Computed values

Q: What does PET-MAD-S 1.6 (machine-learned potential) give for K4Hf3TiS8 (R-3m)?
A: The formation energy is -1.69 eV/atom.

Task: estimate the SevenNet-0 (machine-learned potential) result for AgSbH$_6$ (Fm$\bar{3}$m).
Answer: formation energy 0.28 eV/atom

Q: What does PET-MAD-S 1.6 (machine-learned potential) give for ordered In$_{0.5}$Al$_{0.5}$S (Ima2)?
A: The formation energy is -0.95 eV/atom.

Task: estimate the PBEsol result for Cd$_2$SPo (I$\bar{4}$2d).
Answer: formation energy -0.38 eV/atom

Task: estimate the PET-OMat-S+D3(BJ) (machine-learned potential) result for a sheet of Bi4Sb2S2Te7 (P1) (1 layer).
Answer: formation energy -0.16 eV/atom

Q: What does r2SCAN+rVV10 give for InGa2AlO6 (C2/c) (remark: doubtful: it includes the strain energy of another functional's geometry)?
A: The formation energy is -2.35 eV/atom.

Task: estimate the MACE-MPA-0 (machine-learned potential) result for FeNb$_2$Te$_6$ (C2/m) (remark: doubtful: it includes the strain energy of another functional's geometry).
Answer: formation energy -0.31 eV/atom

Task: estimate the PET-MAD-S 1.6 (machine-learned potential) result for Zr$_5$Cu$_2$Al (I4/mmm).
Answer: formation energy -0.21 eV/atom

Q: What does r2SCAN give for CaSc2O4 (Cmcm)?
A: The formation energy is -3.69 eV/atom.

Q: What does PBEsol give for MgCd$_2$ZnS$_4$ (P$\bar{4}$2m)?
A: The formation energy is -0.86 eV/atom.

Task: estimate the r2SCAN+D3(BJ)-ATM result for ScAgTe$_2$ (P$\bar{3}$m1).
Answer: formation energy -0.94 eV/atom

Task: estimate the LDA result for Cr2Te2BrI (Pmm2) (remark: doubtful: it includes the strain energy of another functional's geometry).
Answer: formation energy -0.32 eV/atom

Q: What does PET-OMat-S (machine-learned potential) give for Mn$_8$Co$_4$SiGe$_3$ (P$\bar{4}$3m)?
A: The formation energy is -0.25 eV/atom.

Task: estimate the MACE-MPA-0 (machine-learned potential) result for ScGa$_{11}$Ge$_6$O$_{30}$ (P1).
Answer: formation energy -1.99 eV/atom

Q: What does r2SCAN give for BaSc$_4$Al$_5$ (P4/mmm)?
A: The formation energy is -0.38 eV/atom.

Q: What does PBEsol give for Ge$_5$S$_2$Se$_2$Te (Cm)?
A: The formation energy is -0.21 eV/atom.